First-principles data

LDA predicts that K2NbO6Ta (space group R3m) (-2.25% biaxial (0001) strain at constant perpendicular cell length) (remark: doubtful) has a minimum first-shell distance around K of 2.728 Å.
PBE gives KMnS2 (space group C2/c) a minimum first-shell distance around K of 3.335 Å and a longest K bond length in the first coordination shell of 3.531 Å.